First-principles data

According to RPBE//r²SCAN+rVV10, the reaction C2H5* → C2H5(g) (desorption of a radical) at a surface N adatom on otherwise hydrogen-covered (0001) surface of GaN in its (2 × 2) reconstruction with nitrogen adatoms (H on an adjacent Ga, 1.05 nm² surface cell) (remark: not checked against measurements) has an energy change on desorption of 3.31 eV. According to rev-vdW-DF2//r²SCAN+rVV10, the reaction NH2* → NH2(g) (desorption of a radical) at a surface Si atom at a step's edge on H-precovered 4H-SiC(000-1) surface with bilayer steps, bare only where the reaction needs open sites (H on an adjacent Si, 2.62 nm² surface cell) (remark: not checked against measurements) has an energy change on desorption of 4.47 eV. According to RPBE//r²SCAN+rVV10, the reaction CH3* → CH3(g) (desorption of a radical) at a surface P atom on otherwise H-covered InP(001)-2×2 (one H on each dimer, a neighbouring P bears H, 1.39 nm² cell) (remark: not checked against measurements) has an energy change on desorption of 2.71 eV. According to RPBE//r²SCAN+rVV10, the reaction Ga(CH3)2* → GaCH3* + CH3(g) (desorption of a radical) at a surface As atom at the trench's edge on otherwise clean GaAs(001)-β2(2×4) surface (surface cell area 2.55 nm²) (remark: not checked against measurements; includes a rearrangement of the surface) has an energy change on desorption of 2.60 eV.